Computed values

We ran r2SCAN+rVV10 on the reaction SiH2Cl* → SiH2* + Cl* (decomposition of an adsorbed fragment; the group's Cl moves to a surface Si atom that is three or more bonds from its site, and its Si atom bonds to a surface Si atom that is two bonds from its site) at the two atoms of one dimer (Si-SiH2Cl and Si-Cl) on clean Si(001)-(2×1) apart from the reaction site (2.36 nm² slab cell) (remark: not checked against measurements; a state with two lone dangling bonds may have a lower, spin-polarized form) and found that its energy change of the reaction is -0.68 eV. We ran B2GP-PLYP-D3(BJ)//ωB97X-D3(BJ) on the gas-phase ion-pair formation e⁻ + TiCpMe3 → TiMe3⁺ + Cp⁻ + e⁻ (remark: not checked against measurements) and found that its thermochemical threshold E$_{th}$(0 K) is 9.05 eV. When interstitial Li in cubic BAs in F-43m (with the pure elements as reservoirs) is calculated with DFT-HSE06 (remark: a lower state may be missing; not checked against measurements), the defect formation energy at mid-gap is 1.00 eV, the energetically most favorable charge state, Fermi level halfway between VBM and CBM is 1 e and the charge-state +1 formation energy (E$_F$ at the VB maximum) is 0.09 eV. We ran r2SCAN+rVV10 on Li/h-BN free-standing monolayer with a pentagon-heptagon grain boundary, tilt angle 21.8°, homoelemental N-N bonds (one Li atom) (landing site for approach from below) and found that its Bader charge of Li is 0.22 e, its Hirshfeld magnetic moment of Li is 0.71 μ_B, its M$_{tot}$ is 1 μ_B and its shortest Li-N distance is 2.20 Å.